First-principles data

IrNi<sub>2</sub>Y<sub>6</sub> in Immm / r2SCAN / shortest Ni–Ni distance: 2.21 Å / minimum yttrium–nickel bond distance d<sub>min</sub>: 2.70 Å / minimum yttrium–iridium bond distance d<sub>min</sub>: 2.88 Å
Ga<sub>4</sub>AgPt<sub>3</sub>Ba<sub>2</sub> in P-4m2 / r2SCAN / minimum platinum–gallium bond distance d<sub>min</sub>: 2.60 Å / minimum silver–gallium bond distance d<sub>min</sub>: 2.61 Å / minimum barium–gallium bond distance d<sub>min</sub>: 3.44 Å